Computed values

Crystal & System & Functional & Remark & Core-level Ga 2p3/2 binding energy (from the vacuum level of the adsorbate-free surface, calibrated to one measured line) [eV] \\
\hline
clean a-InGaZnO$_4$ slab & surface Ga atom (bonded to 3 O, and to C of the adsorbate; 1.9 Å below the adsorbate-free surface's top heavy atom) beside intact adsorbed hexafluorobutadiene, θ = 0.86 nm⁻² & HSE06 ΔSCF on r2SCAN+rVV10 geometries & its lab check passed, but had no case like this; one small patch, and a learned potential made the glass; its calibration, in a metal, may not carry over; a bond of the surface opens & 1122.98 \\